DFT results

r2SCAN meta-GGA predicts that the (0001) surface of Bi2F4Te (R-3m) has a γ_surf of 0.65 J/m².

r2SCAN+rVV10 predicts that the (112) surface of AgBa3Bi2HgK (Pmm2) has a γ_surf of 0.53 J/m².

r2SCAN+rVV10 predicts that the (312) surface of Ba4AgHgGeAs (P4/mmm) has a γ_surf of 0.66 J/m².

r2SCAN meta-GGA predicts that the (11-21) surface of YInAl (P63/mmc) has a γ_surf of 1.08 J/m².

r2SCAN meta-GGA predicts that the (10-17) surface of SnTe3Zr (R-3) has a γ_surf of 0.24 J/m².

r2SCAN meta-GGA predicts that the (001) surface of KN11Si2Sr2V4 (P4bm) (remark: may be polar) has a γ_surf of 1.77 J/m².

DFT (PBEsol) predicts that the (100) surface of BS3Y4 (Pm-3m) has a γ_surf of 0.80 J/m².

r2SCAN meta-GGA gives the (21-30) surface of LaMg3Pd2 (P6/mmm) a γ_surf of 0.96 J/m².

DFT-LDA gives the (110) surface of B4PrRu4 (P42/n) a γ_surf of 2.49 J/m².

r2SCAN+rVV10 predicts that the (10-15) surface of WMo2Se2S4 (P3m1) (remark: may be polar) has a γ_surf of 1.18 J/m².

r2SCAN meta-GGA gives the (013) surface of B2CrV (Amm2) (no spin) a γ_surf of 3.59 J/m².

r2SCAN meta-GGA predicts that the (010) surface of Cu6Ga6Zr (Immm) has a γ_surf of 1.43 J/m².

r2SCAN+rVV10 predicts that the (110) surface of Bi2Pb12Se15 (I4/m) has a γ_surf of 0.44 J/m².

r2SCAN+D4 predicts that the (20-21) surface of NiAs-type TiSe (P63/mmc) has a γ_surf of 0.99 J/m².

r2SCAN meta-GGA gives the (11-1) surface of N3ThV (C2/c) a γ_surf of 1.38 J/m².

r2SCAN+rVV10 predicts that the (010) surface of RaS3Zr (Pnma) (remark: may be polar) has a γ_surf of 0.73 J/m².

r2SCAN meta-GGA gives the (01-12) surface of Co4O9Rh2 (P-3c1) (no spin) a γ_surf of 1.69 J/m².

r2SCAN+rVV10 predicts that the (100) surface of sulvanite Cu3VS4 (P-43m) (remark: may be polar) has a γ_surf of 0.87 J/m².

r2SCAN meta-GGA gives the (210) surface of Al4SnTe4 (Pa-3) a γ_surf of 0.47 J/m².

r2SCAN+rVV10 gives the (010) surface of Cl5Ga3O (P-1) a γ_surf of 0.12 J/m².

DFT (PBEsol) predicts that the (102) surface of Cu2Si2Y (I4/mmm) has a γ_surf of 1.70 J/m².

r2SCAN+rVV10 gives the (010) surface of Cl5CsGe2 (Pmn21) a γ_surf of 0.15 J/m².

r2SCAN+rVV10 gives the (201) surface of Ag2O10PTi2V (Pna21) a γ_surf of 0.84 J/m².

r2SCAN meta-GGA predicts that the (103) surface of GeIr3 (I4/mcm) has a γ_surf of 2.37 J/m².

r2SCAN meta-GGA predicts that the (100) surface of Mg23NaSr6 (Fm-3m) has a γ_surf of 0.61 J/m².

r2SCAN meta-GGA predicts that the (114) surface of IrO16Ru7 (Immm) has a γ_surf of 1.63 J/m².

r2SCAN meta-GGA predicts that the (110) surface of ordered Sn0.5Ge0.5As1.5P0.5 (P2) (remark: may be polar) has a γ_surf of 0.53 J/m².

r2SCAN meta-GGA predicts that the (21-31) surface of Ca3Ce3La7N13 (R3) has a γ_surf of 0.82 J/m².

r2SCAN meta-GGA predicts that the (11-23) surface of Al3CrS6 (R3) (remark: may be polar) has a γ_surf of 0.62 J/m².

r2SCAN meta-GGA gives the (201) surface of B4CaMn (P4/mmm) a γ_surf of 1.98 J/m².

r2SCAN meta-GGA predicts that the (103) surface of AlHo2 (Pnma) has a γ_surf of 1.27 J/m².

r2SCAN meta-GGA gives the (100) surface of ordered Ba0.5Sr0.5AgO2 (P4/mmm) a γ_surf of 0.86 J/m².